Computed values

With r²SCAN+rVV10, we obtain for the reaction Mg-O + H2 → Mg-H + H-O of one molecule with one Mg-O bond in amorphous MgSiO3 network (at one 2.21 Å bond picked as typical, with the attacked Mg bonded to 5 O, and the leaving O to 2 Si and 1 Mg at angles of 90° and 120° to the bond, at the transition state) (remark: a learned potential made the glass; other bonds change too; the highest of 2 saddles) a Bader charge on the attacked Mg atom of 1.64 e, a Bader charge on the leaving O atom of -1.54 e, a net Bader charge on the reacting molecule's attacking H of -0.69 e and a net Bader charge on the transferring H of 0.67 e.